DFT results

| compound | space group | case | method | remark | result |
|---|---|---|---|---|---|
| tetragonal ordered Ba0.75Sr0.25Mg | #123 | neutral Ba-on-Mg antisite defect (Ba_Mg) (14-fold site), 32-atom supercell, elemental reference states | HSE06 | doubtful: it includes the strain energy of another functional's geometry | defect formation enthalpy ΔHf 0.72 eV |
| tetragonal FeGeHf | #129 | neutral Hf self-interstitial (Hf_i), 24 atoms/cell | LDA | doubtful: the average over energy may be far from the value at the Fermi level itself, and can even change the other way | DOS near EF (about ±0.4 eV) 0.676 states/eV per atom |
| Sc4HfNi5 | P4/mmm | neutral Hf vacancy, 40-atom cell, from the pure elements | N12 | doubtful: it includes the strain energy of another functional's geometry | defect formation enthalpy ΔHf 3.06 eV |
| CaMg2CdTe4 | I4/mmm | - | PBEsol | - | volume 27.7 Å^3/atom |
| MgC2 | P42/mnm | Cl substituting for Mg, 1 in 16 | PBEsol+SOC | - | total spin moment ms of the cell 0.998 μ_B; largest local magnetic moment (spin contribution) 0.311 μ_B; magnitude of the largest atomic orbital magnetic moment 0.000 μ_B |
| HfPd14Ag | P4/mmm | neutral Pd vacancy (site 1 of 5), 32-atom cell | r2SCAN | - | DOS near EF (about ±0.4 eV) 1.006 states/eV per atom |
| CaLa2P | - | (11-20) film, thickness ≈ 8 Å, indices referred to the ordered cell, Mg substituted for the outermost Ca | LDA | - | electron work function 2.90 eV |
| orthorhombic CaIn2Ni (001) surface | #63 | 11.3 Å thick film | r2SCAN+rVV10 | - | DOS near EF (about ±0.2 eV) 0.626 states/eV per atom |
| triclinic ordered Mg0.5Zn1.5BiSbN4 | #1 | - | PBEsol | - | effective mass of electrons 0.70 m0 |
| triclinic Mg5S9SbZn3 | #1 | short dopant–dopant distance | r2SCAN+D3(BJ) | - | calculated widest gap in the density of states around EF 1.272 eV; calculated electronic gap between occupied and empty levels 1.272 eV |
| monoclinic Co2Ir (001) surface | #12 | 5.8 Å thick film | r2SCAN | - | electron work function 5.14 eV |
| tetragonal EuKNaNbO5 (100) surface | #129 | 5.6 Å thick film | HSEsol | - | calculated band-gap energy 3.53 eV |
| rhombohedral AlCTa2 (11-20) surface | #160 | 4.6 Å thick film | r2SCAN+D3(BJ)-ATM+SOC | - | DOS near EF (about ±0.2 eV) 0.491 states/eV per atom |
| monoclinic AlO3V (100) surface | #11 | 14.7 Å thick film | PBEsol | not the ground state | magnetic moment per atom 0.40 μB per atom |
| orthorhombic Mo2V3W3 (100) surface | #71 | 6.1 Å thick film | r2SCAN+rVV10+SOC | doubtful: the cells may differ in a second way, such as a distortion that only some of them made, so their differences needn't come from the stated change | DOS near EF (about ±0.2 eV) 0.940 states/eV per atom |
| orthorhombic Ag3Cu3Sc4 | #38 | - | MACE-MPA-0 (machine-learned potential) | - | VRH shear modulus G 35.99 GPa; VRH Young's modulus 94.13 GPa; frequency of the highest optical mode at Γ in the computed cell 205.8 cm-1; enthalpy of mixing ΔH_mix from the I4/mmm end members Sc2Ag3 and Sc2Cu3 32.07 meV atom⁻¹; Poisson's ratio νH in the Hill approximation 0.308; speed of sound (longitudinal, polycrystalline) 4.492 km s⁻¹ |